Calculated properties

LaPd4CuSb2 [R-3m] was studied in r2SCAN, where its Cu 3d electron count per atom (filled states) equals 9.8, its centroid of the occupied Cu 3d PDOS (E<sub>F</sub> = 0) equals -2.27 eV, its Sb 5s electron count per atom (filled states) equals 1.5, its centroid of the occupied Sb 5s PDOS (E<sub>F</sub> = 0) equals -10.17 eV, its Sb 5p electron count per atom (filled states) equals 3.5 and its centroid of the occupied Sb 5p PDOS (E<sub>F</sub> = 0) equals -3.79 eV.

Within r2SCAN, GaMgON [Pca2<sub>1</sub>] is found to have a Ga 4s electron count per atom (filled states) of 0.7, a centre of gravity of the occupied Ga 4s states with respect to the top of the valence band of -6.68 eV, a Ga 4p electron count per atom (filled states) of 1.0, a centre of gravity of the occupied Ga 4p states with respect to the top of the valence band of -3.60 eV, an O 2p electron count per atom (filled states) of 5.3 and a centre of gravity of the occupied O 2p states with respect to the top of the valence band of -3.22 eV.

Within r2SCAN, In<sub>2</sub>Rh<sub>3</sub>Sc<sub>2</sub> [R-3m] is found to have an In 5p electron count per atom (filled states) of 2.1 and a centroid of the occupied In 5p PDOS (E<sub>F</sub> = 0) of -2.97 eV.

NiCoSrAs<sub>2</sub> [I-4m2] was studied in r2SCAN, where its As 4p electron count per atom (filled states) equals 4.1 and its centroid of the occupied As 4p PDOS (E<sub>F</sub> = 0) equals -3.90 eV.

Within r2SCAN, SrGe7N10 [Pc] is found to have a Ge 4s electron count per atom (filled states) of 0.8, a centre of gravity of the occupied Ge 4s states with respect to the top of the valence band of -9.85 eV, a Ge 4p electron count per atom (filled states) of 1.2, a centre of gravity of the occupied Ge 4p states with respect to the top of the valence band of -4.41 eV, a N 2p electron count per atom (filled states) of 4.4 and a centre of gravity of the occupied N 2p states with respect to the top of the valence band of -2.95 eV.

6R-tantalum(IV) sulfide [R3m] was studied in r2SCAN+rVV10, where its Ta 5d electron count per atom (filled states) equals 3.8, its S 3p electron count per atom (filled states) equals 4.4 and its centroid of the occupied S 3p PDOS (E<sub>F</sub> = 0) equals -3.74 eV.

AuPdMnMg [F-43m] was studied in r2SCAN, where its Mn 3d electron count per atom (filled states) equals 5.4, its centroid of the occupied Mn 3d PDOS (E<sub>F</sub> = 0) equals -3.50 eV, its Pd 4d electron count per atom (filled states) equals 9.6, its centroid of the occupied Pd 4d PDOS (E<sub>F</sub> = 0) equals -3.09 eV, its Au 5d electron count per atom (filled states) equals 9.7 and its centroid of the occupied Au 5d PDOS (E<sub>F</sub> = 0) equals -5.29 eV.

Rh<sub>2</sub>ZnCuLa<sub>4</sub>O<sub>12</sub> [P-1] was studied in r2SCAN+U, where its Zn 3d electron count per atom (filled states) equals 9.9, its centre of gravity of the occupied Zn 3d states with respect to the top of the valence band equals -5.54 eV, its Rh 4d electron count per atom (filled states) equals 7.0, its centre of gravity of the occupied Rh 4d states with respect to the top of the valence band equals -3.31 eV, its O 2p electron count per atom (filled states) equals 4.9 and its centre of gravity of the occupied O 2p states with respect to the top of the valence band equals -3.17 eV.

Within r2SCAN, Zn<sub>3</sub>AuPt<sub>2</sub> [P4/mmm] is found to have a Pt 5d electron count per atom (filled states) of 9.3, a centroid of the occupied Pt 5d PDOS (E<sub>F</sub> = 0) of -3.58 eV, an Au 5d electron count per atom (filled states) of 9.8, a centroid of the occupied Au 5d PDOS (E<sub>F</sub> = 0) of -5.24 eV, a Zn 3d electron count per atom (filled states) of 10 and a centroid of the occupied Zn 3d PDOS (E<sub>F</sub> = 0) of -7.69 eV.

Within r2SCAN, Al<sub>2</sub>AuCu<sub>8</sub> [C2/m] is found to have a Cu 3d electron count per atom (filled states) of 9.8, a centroid of the occupied Cu 3d PDOS (E<sub>F</sub> = 0) of -3.28 eV, an Au 5d electron count per atom (filled states) of 9.7, a centroid of the occupied Au 5d PDOS (E<sub>F</sub> = 0) of -5.19 eV, an Al 3p electron count per atom (filled states) of 2.7 and a centroid of the occupied Al 3p PDOS (E<sub>F</sub> = 0) of -4.27 eV.

NbLaBa<sub>2</sub>O<sub>6</sub> [P2<sub>1</sub>/c] was studied in r2SCAN, where its Nb 4d electron count per atom (filled states) equals 2.5, its centre of gravity of the occupied Nb 4d states with respect to the top of the valence band equals -2.98 eV, its O 2p electron count per atom (filled states) equals 5.0 and its centre of gravity of the occupied O 2p states with respect to the top of the valence band equals -1.46 eV.

AlNa<sub>3</sub>P<sub>3</sub>O<sub>9</sub>N [P2<sub>1</sub>3] was studied in r2SCAN, where its Al 3p electron count per atom (filled states) equals 0.7, its centre of gravity of the occupied Al 3p states with respect to the top of the valence band equals -5.56 eV, its P 3p electron count per atom (filled states) equals 1.2, its centre of gravity of the occupied P 3p states with respect to the top of the valence band equals -5.27 eV, its O 2p electron count per atom (filled states) equals 5.1 and its centre of gravity of the occupied O 2p states with respect to the top of the valence band equals -2.66 eV.

Within r2SCAN, SnSr<sub>6</sub>Si<sub>2</sub> [Immm] is found to have a Sn 5s electron count per atom (filled states) of 1.8, a centroid of the occupied Sn 5s PDOS (E<sub>F</sub> = 0) of -6.84 eV, a Sn 5p electron count per atom (filled states) of 4.1, a centroid of the occupied Sn 5p PDOS (E<sub>F</sub> = 0) of -1.44 eV, a Si 3p electron count per atom (filled states) of 4.0 and a centroid of the occupied Si 3p PDOS (E<sub>F</sub> = 0) of -1.51 eV.

Y<sub>5</sub>TeSe<sub>5</sub> [C2/m] was studied in r2SCAN+rVV10, where its Y 4d electron count per atom (filled states) equals 2.1, its Te 5s electron count per atom (filled states) equals 1.6, its centroid of the occupied Te 5s PDOS (E<sub>F</sub> = 0) equals -13.19 eV, its Te 5p electron count per atom (filled states) equals 4.4, its centroid of the occupied Te 5p PDOS (E<sub>F</sub> = 0) equals -4.87 eV and its Se 4p electron count per atom (filled states) equals 4.7.

Within r2SCAN+U, Sr2CoInO5 [Cmc21] is found to have an O 2p electron count per atom (filled states) of 5.1 and a centre of gravity of the occupied O 2p states with respect to the top of the valence band of -1.75 eV.

Within r2SCAN+rVV10, C<sub>15</sub>H<sub>10</sub>CdO<sub>6</sub> [P2/c] is found to have an O 2p electron count per atom (filled states) of 4.8 and a centre of gravity of the occupied O 2p states with respect to the top of the valence band of -3.50 eV.